{"compound": "Sb2N2S3F12", "space_group": "C2, No. 5", "method": "r²SCAN+rVV10", "net magnetic moment [μB/atom]": 0.00}
{"compound": "Na2TcPb", "space_group": "P-6m2, No. 187", "method": "r²SCAN", "energy above competing phases [meV/atom]": 70, "cohesive energy [eV/atom]": 2.92, "states at Fermi level [per eV per atom]": 0.54}
{"compound": "In9B", "space_group": "P-3m1, No. 164", "method": "r²SCAN", "volume [Å³/atom]": 24.4}
{"compound": "Zr3Mn3GaSn4", "space_group": "P63/mmc", "method": "r²SCAN", "formation energy [eV/atom]": -0.44}
{"compound": "EuHfF7", "space_group": "P2_1, No. 4", "method": "r²SCAN", "remark": "the magnetic order is undecided", "net magnetic moment [μB/atom]": 0.67}
{"compound": "Chevrel-phase NiMo6Te8", "space_group": "P-1, No. 2", "method": "r²SCAN", "net magnetic moment [μB/atom]": 0.00}
{"compound": "TaRh3Ge3", "space_group": "Pnma, No. 62", "method": "r²SCAN", "volume [Å³/atom]": 15.6}
{"compound": "TcAu2Tl5", "space_group": "P3, No. 143", "method": "r²SCAN", "net magnetic moment [μB/atom]": 0.00}
{"compound": "In2RuO6", "space_group": "P2_12_12, No. 18", "method": "r²SCAN", "net magnetic moment [μB/atom]": 0.22}
{"compound": "rock-salt MnO", "space_group": "Fm-3m", "system": "(100) surface", "method": "r²SCAN+U", "surface energy [J/m2]": 0.80}
{"compound": "Pd2Si", "space_group": "P-62m, No. 189", "method": "PBEsol+DMFT at 600 K with a fixed double counting", "magnetic ions' share of the states at the poorer edge of the gap by DMFT, taken as 0 if there is no gap or a wide band sets it [%]": 0.00}
{"compound": "Y7Ge", "space_group": "P2_1/c, No. 14", "method": "r²SCAN", "remark": "the magnetic order is undecided", "net magnetic moment [μB/atom]": 0.49}
{"compound": "SrCaVWO6", "space_group": "P-1", "system": "(10-1) surface", "method": "r²SCAN", "surface energy [J/m2]": 1.36}
{"compound": "Cr2GeO5", "space_group": "C2/c, No. 15", "method": "r²SCAN", "largest atomic moment [μB]": 2.28, "magnetisation [T]": 0.00, "lead of parallel spins over the best other order [meV per magnetic atom]": -64}
{"compound": "Rb2PtCr2Te4", "space_group": "Fmmm, No. 69", "method": "HSE", "theoretical least direct gap [eV]": 1.79}
{"compound": "Ba2GeTe2Se2", "space_group": "Pnma, No. 62", "method": "HSE", "theoretical least direct gap [eV]": 1.70}
{"compound": "LaMn2SnBi5", "space_group": "P2_1/m, No. 11", "method": "r²SCAN+rVV10", "formation energy [eV/atom]": -0.29}
{"compound": "SrBeSi", "space_group": "P63/mmc", "system": "(10-13) surface", "method": "r²SCAN", "work function [eV]": 2.73}
{"compound": "AlSnTaO6", "space_group": "P321, No. 150", "method": "r²SCAN+rVV10", "formation energy [eV/atom]": -2.82}
{"compound": "Zn3AlSb3", "space_group": "C2/m", "method": "r²SCAN+rVV10", "net magnetic moment [μB/atom]": 0.00}
{"compound": "Na3Si2NH4F20", "space_group": "P1, No. 1", "method": "r²SCAN", "volume [Å³/atom]": 12.1}
{"compound": "Ca2AlVO6", "space_group": "Cc, No. 9", "method": "r²SCANh", "theoretical band gap [eV]": 2.59}
{"compound": "Cu3BO6", "space_group": "Pnma, No. 62", "method": "r²SCAN", "theoretical band gap [eV]": 0.27}
{"compound": "TiMnAuP", "space_group": "Cm", "method": "r²SCAN+rVV10", "remark": "the magnetic order is undecided", "net magnetic moment [μB/atom]": 0.54}